At the r2SCAN meta-GGA level, BaPdCuAl (R3m) shows a colour CIELAB (L*) of 79, a colour CIELAB (a*) of 4, a colour CIELAB (b*) of 8 and a colour CIELAB (C*) of 9.
According to HSE06 hybrid DFT, Rb2LiScF6 (Fm-3m) has a theoretical least direct gap of 9.39 eV and a theoretical band gap with spin-orbit coupling of 9.38 eV.
At the r2SCAN meta-GGA level, FrGeF5 (Imma) shows a mean Bader charge (Fr) of 0.97 e, a mean Bader charge (Ge) of 2.80 e and a mean Bader charge (F) of -0.75 e.
According to r2SCAN meta-GGA, HfVSi (Pnma) has a mean interband ε2 from 800 to 2500 nm of 33.